First-principles data

1. CoNiGeSi3 [R3m], (11-20) surface, 5.7 Å film: DFT (r2SCAN) surface energy γ 1.6 J/m²
2. Cu₃Ni(112̄0) surface [R3̄m, no. 166], film thickness 6.2 Å: DFT (r2SCAN) D(E) averaged from about 0.2 eV below to about 0.2 eV above EF 0.552 states/eV per atom
3. BaSrBi [I4/mmm], (100) surface, 5.1 Å film: DFT (LDA) E_vac − E_CBM 0.4 eV
4. HgNa₄P₂ [R3̄m, no. 166], neutral vacancy on the Na sublattice (10-fold site), periodic cell with 28 atoms: DFT (r2SCAN) computed largest eigenvalue gap in the neighborhood of the Fermi level 1.223 eV, computed E_gap (HOMO-LUMO) 0.000 eV
5. IrNbGe(001) surface [Pnma, no. 62], film thickness 3.7 Å: PET-OMAD-S (machine-learned potential) surface energy γ 2.1 J/m²
6. B₂NP(112̄0) surface [P3m1, no. 156], film thickness 7.2 Å: PET-OMat-S (machine-learned potential) surface energy γ 0.0 J/m²
7. TaHfN₂(112̄0) surface [P6̄m2, no. 187], film thickness 9.0 Å: DFT (r2SCAN) ⟨dNN⟩ 2.131 Å, z_max − z_min of the slab's atomic positions 7.576 Å, minimum nearest-neighbour distance 2.003 Å
8. Rh₃W(0001) surface [P6₃/mmc, no. 194], film thickness 10.8 Å: DFT (LDA) (remark: doubtful: it includes the strain energy of another functional's geometry) surface energy γ 3.0 J/m²
9. Mg₂SSe(112̄0) surface [P3m1, no. 156], film thickness 4.1 Å: DFT (PBE) surface energy γ 0.4 J/m²
10. Ga₆PAs₅ [P3m1, no. 156], neutral vacancy on the As sublattice (site 2 of 5), relative to the pure elements, supercell of 36 atoms: SevenNet-l3i5 (machine-learned potential) energy of formation 2.5 eV
11. SnW₂NbS₈ [P6̄m2, no. 187], neutral vacancy on the W sublattice, relative to the pure elements, supercell of 36 atoms: rSCAN (remark: doubtful: it includes the strain energy of another functional's geometry) energy of formation 5.1 eV
12. Ga₁₂Al₂Li₂₁ [R3̄, no. 148], two widely spaced dopants: DFT (PBE) (remark: doubtful: it includes the strain energy of another functional's geometry) E_int of the pair (< 0 for attraction) 0.004 eV
13. HfS3 [P21/m], sheet, 1 layer: optB86b-vdW (remark: doubtful: it includes the strain energy of another functional's geometry) ΔHf -1.4 eV per atom
14. wurtzite magnesium telluride(101̄0) surface [P6₃mc, no. 186], film thickness 4.0 Å: DFT (PBE) (remark: doubtful: it includes the strain energy of another functional's geometry) surface energy γ 0.3 J/m²
15. AlGa₂P₃ [P3m1, no. 156], neutral vacancy on the P sublattice (site 4 of 6), periodic cell with 36 atoms: HSE03 (remark: doubtful) total spin magnetic moment of the cell 1 μ_B
16. MoP₄ (molybdenum tetraphosphide) [C2/c, no. 15]: DFT (PBEsol) minimum nearest-neighbour distance 2.195 Å
17. NiPt₂CoSi₄ [Pm, no. 6], biaxially strained by +0.5% in the ordered crystal's own (001) plane: DFT (PBEsol) D(E) averaged from about 0.4 eV below to about 0.4 eV above EF 0.274 states/eV per atom
18. beta-NaFeO2-type magnesium silicon nitride: DFT (LDA) computed largest eigenvalue gap in the neighborhood of the Fermi level 4.219 eV, computed E_gap (HOMO-LUMO) 4.219 eV; vs observed: band gap 5.6 eV (X-ray emission and absorption)
19. MoN (molybdenum mononitride) [P6₃/mmc, no. 194], Cr-for-Mo substitution (site 1 of 2), substituted fraction x = 1/16: WC (remark: doubtful) D(E) averaged from about 0.4 eV below to about 0.4 eV above EF 0.461 states/eV per atom
20. TiZnAs₂S₈ [C2, no. 5], sheet, layer number N = 1: MACE-MPA-0+D3(BJ) (machine-learned potential) ΔHf -0.4 eV per atom
21. L10 CuNi(110) surface, film thickness 3.4 Å: PET-OMat-S (machine-learned potential) surface energy γ 2.0 J/m²
22. C40 VSi2 [P6422], (0001) surface, 8.4 Å film: BLYP (remark: doubtful: it includes the strain energy of another functional's geometry) surface energy γ 1.4 J/m²
23. orthorhombic barium dichloride: HSE06@PBE computed energy band gap 6.3 eV
24. ZrHfSr₂O₆(100) surface [I4/m, no. 87], film thickness 8.6 Å: optB88-vdW computed min. direct gap 3.765 eV